monoclinic copper(II) niobate (space group #12) was studied in PBEsol+SOC (remark: not the ground state), where its net magnetic moment μ equals 0.11 μB per atom. trigonal VHf3S7Se (space group #156) was studied in HSE12s, where its net magnetic moment μ equals 0.08 μB per atom. NiCl3 (space group R-3c) was studied in HSE12, where its net magnetic moment μ equals 0.25 μB per atom. Within r²SCAN, Co6SiSb (space group P4/mmm) (-1.5% uniaxial strain along [001]) is found to have a net magnetic moment μ of 0.73 μB per atom. orthorhombic MnSn6 (space group #63) was studied in r²SCAN, where its net magnetic moment μ equals 0.49 μB per atom. D019 Co3Mo (space group #194) was studied in GGA-PBEsol, where its net magnetic moment μ equals 0.19 μB per atom. Within LDA, cubic MnGa4 (space group #229) (+1% biaxial strain in the (110) plane) (remark: not the ground state) is found to have a net magnetic moment μ of 0.05 μB per atom. Within SOGGA11, tetragonal RuCo4Ga3 (space group #123) (remark: doubtful) is found to have a net magnetic moment μ of 0.12 μB per atom.